- alpha-Ga2O3 (R-3c), (0001) surface, 9.0 Å film: BLYP ionization energy 6.7 eV